When B on the Si site next to a Ge-site vacancy (B_Si–V_Ge) in zinc-blende Si0.5Ge0.5 (alloy with ordered site occupancy, spin-only moment 1 μ_B at charge state 0, 0 μ_B at charge state -1) is calculated with HISS + one-dimensional multiphonon theory with HSE06 coupling (remark: the same atoms are lower as another defect; the spin is unsure; such values missed their lab check badly, and real capture can be far faster), the direct multiphonon capture cross-section at 300 K (electron capture at charge 0) is 7e-23 cm².
We ran r2SCAN + one-dimensional multiphonon theory with HSE06 coupling on a vacancy of O in monoclinic HfO2 (P21/c) (on the O site with 4 Hf neighbours at a mean 2.20 Å, net spin 1 μB at charge +1 and 0 μB at charge 0, in a metastable form at charge +1) (remark: other routes probably dominate; such values missed their lab check badly, and real capture can be far faster) and found that its direct multiphonon capture cross-section at 300 K (electron capture at charge +1) is 1.9e-15 cm².
We ran HISS + one-dimensional multiphonon theory with HSE06 coupling on a Ga-site vacancy (V_Ga) in Ga1 In1 O4 Zn1 (P2/m) (no cation disorder, net spin moment per supercell 1 μB in charge state -2 and 0 μB in charge state -3) (remark: one charge is never the lowest (negative U); the same atoms are lower as another defect; from an extrapolated curve; other routes probably dominate; such values missed their lab check badly, and real capture can be far faster) and found that its direct multiphonon capture cross-section at 300 K (hole capture at charge -3) is 5.5e-17 cm².
When an In-site vacancy (V_In) in In1 P1 (spin magnetic moments of 1 and 0 μB in charge states -2 and -3, respectively) is calculated with DD-r2SCAN + one-dimensional multiphonon theory with HSE06 coupling (remark: the carrier changes its orbital on the way; such values missed their lab check badly, and real capture can be far faster), the direct multiphonon capture cross-section at 300 K (electron capture at charge -2) is 1.3e-17 cm².
We ran DD-r2SCAN + one-dimensional multiphonon theory with HSE06 coupling on P on the N site (P_N) in β-Si3N4 (3-coordinate N site, mean N–Si bond length 1.73 Å, spin-only moments 0 μB (charge +2) and 1 μB (charge +1)) (remark: one charge is never the lowest (negative U); such values missed their lab check badly, and real capture can be far faster) and found that its direct multiphonon capture cross-section at 300 K (hole capture at charge +1) is 1.4e-18 cm².
When Na on Ga's site in wurtzite GaN (P63mc) (net spin 2 μB at charge 0 and 1 μB at charge -1) is calculated with r2SCAN + one-dimensional multiphonon theory with HSE06 coupling (remark: from an extrapolated curve; other routes probably dominate; depends on where the coupling is taken; such values missed their lab check badly, and real capture can be far faster), the direct multiphonon capture cross-section at 300 K (hole capture at charge -1) is 7.8e-15 cm².
We ran HISS + one-dimensional multiphonon theory with HSE06 coupling on Au at an interstitial site (Au_i) in α-quartz SiO2 (spin magnetic moments of 0 and 1 μB in charge states +1 and 0, respectively) (remark: one charge is never the lowest (negative U); from an extrapolated curve; near or past the s-wave limit, so it only shows fast capture; such values missed their lab check badly, and real capture can be far faster) and found that its direct multiphonon capture cross-section at 300 K (electron capture at charge +1) is 2.2e-13 cm².
We ran r2SCAN + one-dimensional multiphonon theory with HSE06 coupling on Au on Si's site next to Te on Si's site in diamond cubic Si (Fd-3m) (net spin 2 μB at charge +1 and 1 μB at charge 0) (remark: the spin is unsure; the carrier changes its orbital on the way; a real capture probably passes through an excited state; from an extrapolated curve; such values missed their lab check badly, and real capture can be far faster) and found that its direct multiphonon capture cross-section at 300 K (hole capture at charge 0) is 6.7e-15 cm².